DFT results

## Ca2 La2 Se3 Te1 in #166
r²SCAN+rVV10, from the optical spectrum results
plasma energy of the free electrons: 3.28 eV

## As1 Cd2 In1 S2 (010) in #36
r²SCAN+rVV10 results
surface energy: 0.53 J/m²

## GaAlN2 in I-42d
HSE results
calculated band gap: 4.23 eV

## Lu2Ir5InB2 in P4/mbm
GGA-PBEsol results
bulk modulus: 225 GPa

## As38 B38 Be1 Te1 in #143
HSE results
density: 5.25 g/cm³
energy above competing phases: 41 meV/atom

## Ag1 As2 Au1 Te2 in #5
r²SCAN+rVV10 results
bulk modulus: 31 GPa

## Cd3 Li2 Si1 Te6 in #1
r²SCAN results
density: 5.14 g/cm³
energy above competing phases: 30 meV/atom
cohesive energy: 2.64 eV/atom

## TlSbTe2 (thallium antimony ditelluride) in #166, (10-14) slab
r²SCAN+rVV10 results
ionization potential: 4.56 eV

## Cu1 Li1 Rh2 Sn2 Zr2 in #160, temperature: 600, bands: hse06, carriers: holes, doping: 19
perturbation theory (r²SCAN) results
electronic permittivity, as AMSET was given it: 22.8

## La2 O9 W2 in #199
r²SCAN results
density: 7.75 g/cm³
energy above competing phases: 29 meV/atom
cohesive energy: 6.80 eV/atom

## Br2 Ca3 O4 Si1 in #2
r²SCAN+rVV10 results
volume: 17.6 Å³ per atom

## Al1 Fe1 Ga2 (101) in #113, NSP calculation
r²SCAN results
remark: may be polar
surface energy: 1.73 J/m²

## BaZnGeO4 in P63
r²SCAN results
electronic permittivity: 3.25

## K3OsN3 in P63/m
HSE results
calculated band gap: 3.73 eV

## stannite Cu2ZnSiTe4 in #121, temperature: 300
r²SCAN results
lattice thermal conductivity along c at 300 K by the Boltzmann equation in r2SCAN: 7.35 W/(m K)

## ferroelectric LiNbO3 in R3c
HSE results
electronic permittivity: 4.52
lowest optical vibration at Γ: 154 cm⁻¹
highest vibration at Γ, with the longitudinal shift: 915 cm⁻¹
experiment: electronic permittivity = 4.5 (single crystal, at 1060 nm, square of refractive index at 1.06 um)

## Cs1 Pb1 Rb1 Si1 in #88
r²SCAN results
density: 4.58 g/cm³
energy above competing phases: 13 meV/atom
cohesive energy: 2.48 eV/atom

## Mo3 O12 Rb2 Se1 in #160
r²SCAN results
calculated band gap: 2.80 eV

## Li2VO2F (lithium vanadium oxyfluoride) in #194
r²SCAN+U results
net moment: 0.00 μB per atom

## O8 Sr1 Ta3 in #38
r²SCAN results
shear modulus: 95 GPa
Young's modulus: 247 GPa

## Al4 Ga2 Mg1 N8 Si1 in #6
r²SCAN+rVV10 results
shear modulus: 119 GPa
Young's modulus: 299 GPa

## TiVAl4B12 in P6mm
GGA-PBEsol results
logarithmic mean energy of the phonons that couple: 46.9 meV
London penetration depth without defects: 55 nm
coherence length without defects: 178 nm
spread of the superconducting gap over the Fermi surface: 114 %
product of λ and the phonons' mean square energy: 1760 meV²

## WTe2 (tungsten(IV) telluride) in #194
an independent-particle absorption spectrum (r²SCAN, shifted to HSE06's gap) results
calculated height of the onset of absorption above the band gap: 0.52 eV
birefringence at 589 nm: 0.691
refractive index at 589 nm: 4.72

## Pd2P3S in C2/c
r²SCAN+rVV10 results
net moment: 0.00 μB per atom